r2SCAN+SOC run on hexagonal La2PdAgGe2 (P-6m2), neutral N interstitial defect, 24-atom supercell, referenced to the pure elements (remark: doubtful: it includes the strain energy of another functional's geometry) finished: E_f = -0.8 eV
GGA-PBEsol run on orthorhombic ordered In0.125Ga0.25Al0.625N (Pmm2), neutral N-site vacancy (site 3 of 6), 32-atom supercell, referenced to the pure elements finished: E_f = 4.0 eV
GGA-PBEsol run on tetragonal Sc5Al3 (P4/mmm), neutral He interstitial defect, Sc-rich limit, 32-atom supercell finished: E_f = 1.8 eV
MACE-MPA-0 (machine-learned potential) run on rhombohedral AgCu6 (R-3), neutral Cu-site vacancy, Cu-rich limit, 28-atom supercell finished: E_f = 0.9 eV
HSE run on Ta3Mo5 (P4/mmm), neutral Ta-on-Mo antisite (next to 8 Mo), 32-atom cell, Ta-rich (remark: doubtful: it includes the strain energy of another functional's geometry) finished: E_f = -0.5 eV
PET-OMat-S (machine-learned potential) run on tetragonal CsNiC2N2Cl (I4/mmm), neutral Cs-site vacancy, 28-atom supercell, referenced to the pure elements finished: E_f = 3.6 eV
HSE run on tetragonal Sc5In2Al (I4/mmm), neutral Sc interstitial, 32-atom supercell, referenced to the pure elements (remark: doubtful: it includes the strain energy of another functional's geometry) finished: E_f = 1.9 eV
SCAN run on HfAuAl (P-6m2), neutral Al-on-Au antisite, 36-atom cell, from the pure elements (remark: doubtful: it includes the strain energy of another functional's geometry) finished: E_f = 0.9 eV
GGA-PBEsol run on hexagonal MnRhAs (P63mc), neutral Mn-on-Rh antisite defect, 36-atom supercell, referenced to the pure elements (remark: doubtful) finished: E_f = 0.6 eV
LDA run on HgMnF6 (R-3), neutral F interstitial, 32-atom cell, from the pure elements (remark: doubtful: it includes the strain energy of another functional's geometry) finished: E_f = 0.6 eV
r²SCAN run on TiMo3S7Se (Pm), neutral S vacancy (site 4 of 7), 24-atom cell, from the pure elements (remark: doubtful: it includes the strain energy of another functional's geometry) finished: E_f = 1.7 eV
GGA-PBEsol run on TaMnTe2, neutral Te vacancy (4-fold site) in a sheet, 32-atom cell, from the pure elements finished: E_f = 2.7 eV